Computed values

Compound  Case  Theory  Remark  ΔE relative to the stoichiometric interface, H2 reference at 0 K, uncorrected [eV per H added]
ferroelectric Pca2_1 Hf0.5Zr0.5O2(001) film sandwiched between Ta-terminated TaN(111) electrodes under short-circuit conditions  8 cation layers thick, ordered alloy, rock-salt TaN strained to match the film, abrupt interfaces, single domain, polarization referenced to cubic fluorite, 1/2 extra H per outermost cation at the top interface, polarization pointing toward that interface  PBEsol with a finer k-mesh on r2SCAN+rVV10 geometries  not checked against measurements; an electrode reconstructed; an electrode reconstructed in the reference capacitor; includes any change in the interface's reconstruction  -1.08
RuAl(110)/FE-Hf0.5Zr0.5O2(001) (Pca2_1)/RuAl(110) junction at zero bias (short circuit)  8-cation-plane ordered film, CsCl-type RuAl strained to the film lattice, abrupt single-domain model, cubic fluorite as the zero of polarization, 1/2 H added for every outermost cation at the top interface, P directed toward it  PBEsol with a finer k-mesh on r2SCAN+rVV10 geometries  not checked against measurements; includes any change in the interface's reconstruction  -0.66